Task: estimate the r2SCAN result for Mg on C's site next to Si on C's site in C in Fd-3m (in its lowest form at each charge).
Answer: lowest principal value of the elastic dipole (positive if it expands the crystal) (charge -1, Fermi level at the valence band top) 33.6 eV, middle principal value of the elastic dipole (positive if it expands the crystal) (charge -1, Fermi level at the valence band top) 53.8 eV and highest principal value of the elastic dipole (positive if it expands the crystal) (charge -1, Fermi level at the valence band top) 55.9 eV

Task: estimate the DD-r2SCAN result for the nitrogen-barium pair (NO–BaHf) in m-hafnium oxide (in its lowest form at each charge) (remark: not checked against measurements).
Answer: lowest principal value of the elastic dipole (positive if it expands the crystal) (charge +3, Fermi level at the valence band top) 13.2 eV, middle principal value of the elastic dipole (positive if it expands the crystal) (charge +3, Fermi level at the valence band top) 24.4 eV and highest principal value of the elastic dipole (positive if it expands the crystal) (charge +3, Fermi level at the valence band top) 37.8 eV

Task: estimate the DD-r2SCAN result for the vacancy-titanium pair (VHf–TiHf) in zircon-type hafnium silicate (in its lowest form at each charge) (remark: not checked against measurements).
Answer: lowest principal value of the elastic dipole (positive if it expands the crystal) (charge -2, Fermi level at the valence band top) -9.1 eV, middle principal value of the elastic dipole (positive if it expands the crystal) (charge -2, Fermi level at the valence band top) 3.7 eV and highest principal value of the elastic dipole (positive if it expands the crystal) (charge -2, Fermi level at the valence band top) 6.1 eV

Q: What does HSE06 give for the zirconium-magnesium pair (ZrAl–MgAl) in alpha-alumina (in its lowest form at each charge) (remark: the supercell may bias an open shell's anisotropy; not checked against measurements)?
A: The lowest principal value of the elastic dipole (positive if it expands the crystal) (charge +1, Fermi level at the valence band top) is 22.8 eV, the middle principal value of the elastic dipole (positive if it expands the crystal) (charge +1, Fermi level at the valence band top) is 24.5 eV and the highest principal value of the elastic dipole (positive if it expands the crystal) (charge +1, Fermi level at the valence band top) is 27.2 eV.

Task: estimate the PBEsol result for the sulfur interstitial (S_i) in zinc blende gallium phosphide (in the lowest form on its migration path) (remark: not checked against measurements).
Answer: lowest principal value of the elastic dipole (positive if it expands the crystal) (charge 0) 4.4 eV, middle principal value of the elastic dipole (positive if it expands the crystal) (charge 0) 6.1 eV and highest principal value of the elastic dipole (positive if it expands the crystal) (charge 0) 21.7 eV

Task: estimate the HSE06 result for As on B's site next to Be on B's site in cubic BAs in F-43m (in its lowest form at each charge) (remark: not checked against measurements).
Answer: lowest principal value of the elastic dipole (positive if it expands the crystal) (charge +1, Fermi level at the valence band top) 18.7 eV, middle principal value of the elastic dipole (positive if it expands the crystal) (charge +1, Fermi level at the valence band top) 20.3 eV and highest principal value of the elastic dipole (positive if it expands the crystal) (charge +1, Fermi level at the valence band top) 20.5 eV

Q: What does HSE06 give for Si on As's site next to Te on As's site in zinc-blende GaAs in F-43m (in its lowest form at each charge)?
A: The lowest principal value of the elastic dipole (positive if it expands the crystal) (charge 0) is 5.3 eV, the middle principal value of the elastic dipole (positive if it expands the crystal) (charge 0) is 5.3 eV and the highest principal value of the elastic dipole (positive if it expands the crystal) (charge 0) is 5.4 eV.

Task: estimate the r2SCAN result for the yttrium-scandium pair (YHf–ScHf) in ordered Hf0.5Zr0.5O2 in Pc, #7 (an ordered alloy, in its lowest form at each charge) (remark: not checked against measurements).
Answer: lowest principal value of the elastic dipole (positive if it expands the crystal) (charge 0) 9.5 eV, middle principal value of the elastic dipole (positive if it expands the crystal) (charge 0) 17.6 eV and highest principal value of the elastic dipole (positive if it expands the crystal) (charge 0) 23.8 eV

Task: estimate the DD-r2SCAN result for the vacancy-antimony pair (VGe–SbGe) in rutile germanium dioxide in P4_2/mnm, #136 (in its lowest form at each charge) (remark: not checked against measurements).
Answer: lowest principal value of the elastic dipole (positive if it expands the crystal) (charge -3, Fermi level at the valence band top) 14.3 eV, middle principal value of the elastic dipole (positive if it expands the crystal) (charge -3, Fermi level at the valence band top) 21.4 eV and highest principal value of the elastic dipole (positive if it expands the crystal) (charge -3, Fermi level at the valence band top) 26.4 eV

Task: estimate the HSE06 result for the zinc-niobium pair (ZnSn–NbSn) in rutile tin dioxide (in its lowest form at each charge) (remark: the supercell may bias an open shell's anisotropy; not checked against measurements).
Answer: lowest principal value of the elastic dipole (positive if it expands the crystal) (charge +1, Fermi level at the valence band top) -0.3 eV, middle principal value of the elastic dipole (positive if it expands the crystal) (charge +1, Fermi level at the valence band top) 0.4 eV and highest principal value of the elastic dipole (positive if it expands the crystal) (charge +1, Fermi level at the valence band top) 4.4 eV

Q: What does DD-r2SCAN give for an yttrium dopant on a gallium site (YGa) in CuAu-type In0.5Ga0.5As (an ordered alloy, in its lowest form at each charge) (remark: not checked against measurements)?
A: The lowest principal value of the elastic dipole (positive if it expands the crystal) (charge 0) is 7.2 eV, the middle principal value of the elastic dipole (positive if it expands the crystal) (charge 0) is 9.6 eV and the highest principal value of the elastic dipole (positive if it expands the crystal) (charge 0) is 9.6 eV.

Task: estimate the HSE06 result for the oxygen-aluminum pair (OC–AlSi) in 4H-silicon carbide (in its lowest form at each charge) (remark: not checked against measurements).
Answer: lowest principal value of the elastic dipole (positive if it expands the crystal) (charge 0) 1.3 eV, middle principal value of the elastic dipole (positive if it expands the crystal) (charge 0) 2.3 eV and highest principal value of the elastic dipole (positive if it expands the crystal) (charge 0) 15.0 eV

Task: estimate the HSE06 result for the oxygen-beryllium pair (ON–BeAl) in wurtzite aluminum nitride in P6_3mc, #186 (in its lowest form at each charge) (remark: not checked against measurements).
Answer: lowest principal value of the elastic dipole (positive if it expands the crystal) (charge 0) -7.6 eV, middle principal value of the elastic dipole (positive if it expands the crystal) (charge 0) -7.4 eV and highest principal value of the elastic dipole (positive if it expands the crystal) (charge 0) -0.8 eV

Task: estimate the r2SCAN result for the germanium-fluorine pair (GeGa–FN) in hexagonal gallium nitride (in its lowest form at each charge) (remark: not checked against measurements).
Answer: lowest principal value of the elastic dipole (positive if it expands the crystal) (charge +1, Fermi level at the valence band top) 3.1 eV, middle principal value of the elastic dipole (positive if it expands the crystal) (charge +1, Fermi level at the valence band top) 6.2 eV and highest principal value of the elastic dipole (positive if it expands the crystal) (charge +1, Fermi level at the valence band top) 13.1 eV

Q: What does r2SCAN give for the hydrogen-phosphorus pair (H_i–P_Si) in zircon-type ZrSiO4 (in its lowest form at each charge) (remark: not checked against measurements)?
A: The lowest principal value of the elastic dipole (positive if it expands the crystal) (charge -2, Fermi level at the valence band top) is 5.1 eV, the middle principal value of the elastic dipole (positive if it expands the crystal) (charge -2, Fermi level at the valence band top) is 8.2 eV and the highest principal value of the elastic dipole (positive if it expands the crystal) (charge -2, Fermi level at the valence band top) is 26.9 eV.

Q: What does r2SCAN give for the titanium-silicon pair (TiZr–SiZr) in monoclinic zirconia (in its lowest form at each charge) (remark: the supercell may bias an open shell's anisotropy; not checked against measurements)?
A: The lowest principal value of the elastic dipole (positive if it expands the crystal) (charge -1, Fermi level at the valence band top) is -10.1 eV, the middle principal value of the elastic dipole (positive if it expands the crystal) (charge -1, Fermi level at the valence band top) is -1.2 eV and the highest principal value of the elastic dipole (positive if it expands the crystal) (charge -1, Fermi level at the valence band top) is 5.6 eV.

Q: What does r2SCAN give for the aluminum-silver pair (AlZn–AgZn) in zinc blende ZnS (in its lowest form at each charge) (remark: not checked against measurements)?
A: The lowest principal value of the elastic dipole (positive if it expands the crystal) (charge 0) is 3.6 eV, the middle principal value of the elastic dipole (positive if it expands the crystal) (charge 0) is 3.8 eV and the highest principal value of the elastic dipole (positive if it expands the crystal) (charge 0) is 4.1 eV.

Q: What does r2SCAN give for the fluorine-vacancy pair (F_i–Vac_Ge) in diamond-cubic germanium in Fd-3m, #227 (in its lowest form at each charge)?
A: The lowest principal value of the elastic dipole (positive if it expands the crystal) (charge 0) is -11.2 eV, the middle principal value of the elastic dipole (positive if it expands the crystal) (charge 0) is -0.2 eV and the highest principal value of the elastic dipole (positive if it expands the crystal) (charge 0) is 7.3 eV.

Task: estimate the HSE06 result for Mg on Si's site next to interstitial Li in α-quartz SiO2 in P3221 (in its lowest form at each charge) (remark: not checked against measurements).
Answer: lowest principal value of the elastic dipole (positive if it expands the crystal) (charge -1, Fermi level at the valence band top) 1.8 eV, middle principal value of the elastic dipole (positive if it expands the crystal) (charge -1, Fermi level at the valence band top) 1.8 eV and highest principal value of the elastic dipole (positive if it expands the crystal) (charge -1, Fermi level at the valence band top) 10.8 eV

Task: estimate the DD-r2SCAN result for the fluorine-boron pair (FO–BSi) in sinoite (disilicon dinitride oxide) (in its lowest form at each charge) (remark: not checked against measurements).
Answer: lowest principal value of the elastic dipole (positive if it expands the crystal) (charge 0) -6.9 eV, middle principal value of the elastic dipole (positive if it expands the crystal) (charge 0) -3.4 eV and highest principal value of the elastic dipole (positive if it expands the crystal) (charge 0) 4.7 eV

Q: What does PBEsol give for the molybdenum–vacancy pair (VAg–MoAg) in face-centered cubic silver (in the lowest form on its migration path) (remark: a rival form or path lies close; this method missed its lab check)?
A: The lowest principal value of the elastic dipole (positive if it expands the crystal) is -3.9 eV, the middle principal value of the elastic dipole (positive if it expands the crystal) is -3.8 eV and the highest principal value of the elastic dipole (positive if it expands the crystal) is -3.8 eV.

Q: What does HSE06 give for the nitrogen interstitial (N_i) in calcium fluoride in Fm-3m, #225 (in the lowest form on its migration path) (remark: a rival form or path lies close; the supercell may bias an open shell's anisotropy; not checked against measurements)?
A: The lowest principal value of the elastic dipole (positive if it expands the crystal) (charge -1, Fermi level at the valence band top) is 4.3 eV, the middle principal value of the elastic dipole (positive if it expands the crystal) (charge -1, Fermi level at the valence band top) is 8.5 eV and the highest principal value of the elastic dipole (positive if it expands the crystal) (charge -1, Fermi level at the valence band top) is 9.4 eV.

Task: estimate the r2SCAN result for the magnesium-boron pair (MgSi–BSi) in beta-silicon nitride in P6_3/m, #176 (in its lowest form at each charge) (remark: the supercell may bias an open shell's anisotropy; not checked against measurements).
Answer: lowest principal value of the elastic dipole (positive if it expands the crystal) (charge 0) -10.5 eV, middle principal value of the elastic dipole (positive if it expands the crystal) (charge 0) 11.9 eV and highest principal value of the elastic dipole (positive if it expands the crystal) (charge 0) 19.8 eV

Q: What does r2SCAN give for the zinc-carbon pair (ZnIn–CO) in cubic indium oxide (in its lowest form at each charge) (remark: not checked against measurements)?
A: The lowest principal value of the elastic dipole (positive if it expands the crystal) (charge +3, Fermi level at the valence band top) is 9.0 eV, the middle principal value of the elastic dipole (positive if it expands the crystal) (charge +3, Fermi level at the valence band top) is 10.7 eV and the highest principal value of the elastic dipole (positive if it expands the crystal) (charge +3, Fermi level at the valence band top) is 18.6 eV.